Calculated properties

* MgAgAlTe3 (magnesium silver aluminum telluride) (space group Cm, #8): HSE03 calculated bandgap 1.4 eV